Computed values

* ClF3 on fully dehydroxylated α-quartz SiO2(0001), closed by siloxane bridges, molecular adsorption, coverage 0.70 nm⁻²: r²SCAN+rVV10 shortest nonbonded distance from Cl of the adsorbed species to O of the substrate surface 2.82 Å, largest adsorption-induced change in Cl-F bond length 0.013 Å